First-principles data

## nitrogen vacancy (V_N) in the vicinity of the Si₃N₄/GaN(11̄00) interface, 6.3 Å into the GaN from interface 2, at a site bonded to 4 Ga
DFT-r2SCAN results
remark: one site in one model; shallow levels aren't counted
stable defect charge at E_F − E_V = 0, with E_V that of GaN: 1 e
stable charge state at the CBM of GaN: 0.00 e

## O on N's site with added H near the interface of Al2SiO5 on GaN(0001), 4.1 Å into the GaN from interface 1, the Ga face, (0001), of GaN against Al2SiO5
TASK results
remark: one site in one model; shallow levels aren't counted; its depth differs with its charge
stable defect charge at E_F − E_V = 0, with E_V that of GaN: 2 e
stable charge state at the CBM of GaN: 0.00 e

## O vacancy plus H close to the interface between SiO₂ and a polar face of GaN, 5.8 Å into the amorphous SiO2 from interface 1, the Ga face, (0001), of GaN against SiO2
DFT-HSE06 results
remark: one site in one model; shallow levels aren't counted; the passivant doesn't stay bonded at the defect; the defect moves or rebonds away from this site
stable defect charge at E_F − E_V = 0, with E_V that of GaN: 3 e
stable charge state at the CBM of GaN: -1 e